DFT results

formula  symmetry  system  theory  result
Ge(SO4)2  C2/m  -  r²SCAN+rVV10 shifted to the HSE06 gap  refractive index at 589 nm for light polarized along b 1.59; refractive index at 589 nm approximately along c* 1.69; principal refractive index at 589 nm (8° from a) 1.73
CaFe2NpO6  P1, #1  -  r²SCAN+U  NN Fe–O separation 1.99 angstrom; NN Np–O separation 2.02 angstrom; NN Ca–O separation 2.26 angstrom
KPuVBr6  P-31c, #163  -  r²SCAN+U+rVV10  NN V–Br separation 2.66 angstrom; NN Pu–Br separation 2.88 angstrom; NN K–Br separation 3.21 angstrom
MgZnTi2O6  R3, #146  -  r2SCAN meta-GGA  absolute value of the nuclear quadrupole coupling constant of zinc 6.87 MHz; highest nuclear quadrupole resonance frequency of zinc 2.06 MHz
HfNi9Zn2  P4/mmm, #123  -  r2SCAN meta-GGA  atomic volume 11.6 Å³/atom
NaAtO2F2  Cmcm, #63  -  r²SCAN shifted to the HSE06 gap+SOC  refractive index in the long-wavelength limit 1.81; electronic contribution to the dielectric constant 3.26; real part of the complex refractive index at 589 nm 1.85; Δn(λ → ∞) 0.284; birefringence value (Δn) at λ = 589 nm 0.324; ν_d 25
HgPaCl4  Imma, #74  -  HSE06 hybrid DFT  theoretical bandgap 2.23 eV
HgPdCl6  P-31c  -  r²SCAN+rVV10  electron effective mass m_n* (density of states) 14 m_0; N_c at 300 K 1.3e+21 cm⁻³; energy offset of the second conduction band from the first 0.00 eV; hole mass 2.2 m_0; hole DOS effective mass 9.3 m_0; effective DOS N_v (T = 300 K) 7.1e+20 cm⁻³
CaAg4Zn2Al  R-3m, #166  -  r2SCAN meta-GGA  ε′(633 nm) -13; optical dielectric constant (imaginary part, 633 nm) 14
ZrRuRhIn  F-43m, #216  -  r2SCAN meta-GGA  second-order elastic constant C11 308 GPa; second-order elastic constant C12 132 GPa; second-order elastic constant C44 100 GPa
TaMoC  C2/m  -  r2SCAN meta-GGA  avg. Im ε_inter for λ from 800 to 2500 nm 34
La2Pt  C2/m, #12  -  r2SCAN meta-GGA  average QTAIM atomic volume of La 30.1 Å³; average QTAIM atomic volume of Pt 32.2 Å³
Pt3B  P2221, #17  -  r2SCAN meta-GGA  average QTAIM atomic volume of Pt 16.5 Å³; average QTAIM atomic volume of B 5.6 Å³
K2NpSnCl8  P2/m  119Sn Mössbauer spectrum  r2SCAN meta-GGA  Sn isomer shift relative to CaSnO3 or SnO2 4.27 mm/s; ΔE_Q(Sn) 1.57 mm/s; EFG tensor eigenvalue V_zz for Sn -18.8 ×10²¹ V/m²; η of the EFG at Sn 0.21
CaAg4ZnGa2  R-3m, #166  -  r2SCAN meta-GGA  electron occupation of the 4p subshell per gallium atom 2.9; DOS-weighted average of E − E_F over occupied Ga 4p states -2.68 eV
Sc2Ni3CuSi4  P-4m2, #115  -  r2SCAN meta-GGA  bulk modulus K 154 GPa
CsYCdS3  Cmcm  -  r²SCAN+rVV10  E(VB) − E(VB−1) 0.00 eV
Sr3Ni4Cu4  I-43m, #217  -  r2SCAN meta-GGA  theoretical bandgap 0.00 eV
TiRh8Sn2  Immm, #71  -  r2SCAN meta-GGA  imaginary part of the dielectric constant due to interband transitions at 0.5 eV 103; imaginary part of the dielectric constant due to interband transitions at 0.75 eV 77; imaginary part of the dielectric constant due to interband transitions at 1 eV 61; imaginary part of the dielectric constant due to interband transitions at 1.25 eV 55; imaginary part of the dielectric constant due to interband transitions at 1.5 eV 53; imaginary part of the dielectric constant due to interband transitions at 2 eV 32
PrPtSn  Pnma, #62  -  r2SCAN meta-GGA  plasma frequency ω_p 3.27 eV; v_F,rms 4.24 ×10⁵ m/s; ρλ 20.9 ×10⁻¹⁶ Ω m²; plasma frequency along the direction where it is lowest 2.61 eV; maximum plasma frequency 4.24 eV; ρ × λ (best axis) 12.0 ×10⁻¹⁶ Ω m²
Ca2RhIr3Sb4  P-4m2, #115  -  r2SCAN meta-GGA  average QTAIM charge of Ca 1.46 e; average QTAIM charge of Rh -0.57 e; average QTAIM charge of Ir -1.23 e; average QTAIM charge of Sb 0.34 e
Ni7Pt4  P-1, #2  -  r2SCAN meta-GGA  average QTAIM charge of Ni 0.28 e; average QTAIM charge of Pt -0.49 e
DyCd2  P6/mmm, #191  -  r2SCAN meta-GGA  bulk resistivity times mean free path along the axis where the product is largest 15.1 ×10⁻¹⁶ Ω m²
CaMg6ZnO8  P4/mmm  -  r2SCAN meta-GGA  atomic volume 10.0 Å³/atom
Na3PdH5  P4/mbm, #127  -  r2SCAN meta-GGA  E(VB) − E(VB−1) 0.48 eV
Ti4Co5Ga  P4/mmm, #123  -  r2SCAN meta-GGA  normalized volume derivative of the magnetic moment, (V/M)(dM/dV) 2.11; bulk modulus 164 GPa
NbRhPdAu  I-4m2, #119  -  r2SCAN meta-GGA  electron occupation of the 5d subshell per gold atom 9.5; DOS-weighted average of E − E_F over occupied Au 5d states -5.22 eV
NaLiUF6  P42nm, #102  -  r²SCAN+U shifted to the HSE06 gap  E_onset (direct absorption, α = 1/μm) 6.15 eV; theoretical absorption edge offset above E_g 2.49 eV; E_onset (direct absorption, α = 10/μm) 6.72 eV; 589 nm absorption coefficient due to k-conserving transitions 0.00 per μm; ideal solar cell efficiency for a 0.5 μm thick absorber with direct absorption only 0.1 %
RbPdAlF6  Pnma, #62  -  r2SCAN meta-GGA  average electron effective mass 47.00 m_0
La2CuAu4Al3  P-4m2, #115  -  r2SCAN meta-GGA  bulk modulus K 102 GPa
Ca3Cu4Al2  C2/m, #12  -  r2SCAN meta-GGA  Ca 3d projected DOS at the Fermi level (states/eV per Ca atom) 0.41; Cu 3d projected DOS at the Fermi level (states/eV per Cu atom) 0.11; Al 3p projected DOS at the Fermi level (states/eV per Al atom) 0.85
LaRhPN  P4/nmm, #129  -  r2SCAN meta-GGA  imaginary part of the dielectric constant due to interband transitions at 0.5 eV 24; imaginary part of the dielectric constant due to interband transitions at 0.75 eV 20; imaginary part of the dielectric constant due to interband transitions at 1 eV 12; imaginary part of the dielectric constant due to interband transitions at 1.25 eV 9.0; imaginary part of the dielectric constant due to interband transitions at 1.5 eV 6.9; imaginary part of the dielectric constant due to interband transitions at 2 eV 7.2